Calculated properties

When RbDyS2 in R-3m is calculated with r²SCAN+rVV10, the root-mean-square displacement of rubidium along the c axis at 298 K is 0.107 Å, the rms displacement of Rb perpendicular to c at 298 K is 0.127 Å, the root-mean-square displacement of dysprosium along the c axis at 298 K is 0.092 Å, the rms displacement of Dy perpendicular to c at 298 K is 0.081 Å, the root-mean-square displacement of sulfur along the c axis at 298 K is 0.092 Å and the rms displacement of S perpendicular to c at 298 K is 0.090 Å. We ran r²SCAN+rVV10 on Ca2MgBiSb in No. 36 (evaluated at temperature T = 300 K) and found that its κ_ph ∥ a is 1.6 W m-1 K-1, its lattice thermal conductivity along the b axis is 0.99 W m-1 K-1 and its lattice thermal conductivity κ_l in the c direction is 0.88 W m-1 K-1. We ran r²SCAN+rVV10 and r²SCAN on BaSrCa2Sb2O in No. 107 (remark: signs depend on the cell's orientation) and found that its piezo constant e15 is 0.10 C/m2, its piezo constant e31 is 0.14 C/m2 and its piezo constant e33 is -0.94 C/m2. We ran r²SCAN on RuO2 in P42/mnm and found that its average linear CTE at 1000 K is 6.6 10⁻⁶/K and its average linear CTE at 1300 K is 6.7 10⁻⁶/K. When wurtzite BeO in No. 186 (evaluated at temperature T = 300 K) is calculated with r²SCAN, the κ_ph ∥ a is 380 W m-1 K-1, the lattice thermal conductivity along the b axis is 380 W m-1 K-1 and the lattice thermal conductivity κ_l in the c direction is 380 W m-1 K-1. When it is measured, the thermal conductivity is 370 W/(m K) (bromellite, in the basal plane) and the thermal conductivity is 2.1 W/(cm K), or 210 W/(m K) (ceramic, 98% BeO). When SrMg2BiSb in No. 156 is calculated with HSE06 with spin–orbit coupling, the intrinsic carrier concentration n_i at T = 600 K is 9e+15 cm⁻³ and the intrinsic carrier concentration n_i at T = 900 K is 3e+17 cm⁻³. We ran r²SCAN on Y9In3N2 in No. 164 and found that its Y phonon band center is 128 1/cm, its In phonon band center is 97 1/cm and its N phonon band center is 366 1/cm. We ran HSE06 with spin–orbit coupling on Y3NTe3 in P21/c and found that its 900 K thermoelectric power (TEP) without doping is 421 μV/K.